First-principles data

We ran DFT (r2SCAN) on the (310) A15 triniobium aluminide surface (Pm-3n, No. 223) and found that its γ_surf is 2.2 J/m^2.
When the (101) Nb₁₂InSn₃ surface (Pmmm, No. 47) is calculated with DFT (r2SCAN), the vacuum work function is 4.1 eV.
When Ba₃Y₂O₆ (I4/mmm, No. 139) is calculated with DFT (r2SCAN), the self-trapped hole level depth is 1.38 eV and the hole self-trapping energy is 0.44 eV.
We ran DFT (r2SCAN) on KAg₂₃S₈F₈ (P1, No. 1) and found that its rigidity modulus is 9 GPa and its Young's modulus of elasticity is 26 GPa.